Th₃Ge₂ [P4/mbm], (201)-oriented surface by r2SCAN => surface energy 1.29 J/m²
LaGeBO₅ stillwellite [P3₁], (112̄0)-oriented surface by r2SCAN+rVV10 => surface energy 1.00 J/m²
CaSb₂O₆ [P4₂/mnm], (201)-oriented surface by r2SCAN+rVV10 => surface energy 1.36 J/m²
Hg8Zn7CrO16 [R-3m], (01-12) surface by r2SCAN => surface energy 0.46 J/m²
Ho₅Tl₄ [P6₃/mcm], (101̄2)-oriented surface by PBEsol (remark: perhaps lowered by a distortion) => surface energy 1.10 J/m²
AgVN2 [I-42d], (213) surface by r2SCAN (remark: may be polar) => surface energy 1.68 J/m²
FeCo2Al4 [I4/mmm], (112) surface by r2SCAN => surface energy 2.20 J/m²
MoCoB [Pnma], (210)-oriented surface, spin-paired calculation by r2SCAN => surface energy 3.26 J/m²
Sr₂MgCu₂ [Immm], (001)-oriented surface by r2SCAN+rVV10 => surface energy 0.68 J/m²
Zr₆Si₂O₁₅ [Cm], (001)-oriented surface by r2SCAN => surface energy 1.20 J/m²
ZrTi₂ [P6/mmm], (112̄1)-oriented surface by r2SCAN+rVV10 => surface energy 2.28 J/m²
Fe₄CoAl₅ [P4/mmm], (103)-oriented surface by r2SCAN => surface energy 2.36 J/m²
TmFe6Sn6 [P6/mmm], (20-21) surface by r2SCAN => surface energy 1.13 J/m²
Sc₅Se₂ [C2/c], (201̄)-oriented surface by r2SCAN => surface energy 1.10 J/m²
Nb3Si2 [P4/mbm], (221) surface by r2SCAN => surface energy 2.22 J/m²
KBa8Ag7Te8F8 [I-4m2], (110) surface by r2SCAN+rVV10 => surface energy 0.69 J/m²